Computed values

NiCo$_3$O$_8$ in No. 36 by hybrid DFT (HSE06) → calculated VBM–CBM gap 1.89 eV
CrHf2S4 in C2/m by DFT (r2SCAN) → total magnetic moment per atom 0.00 μB/atom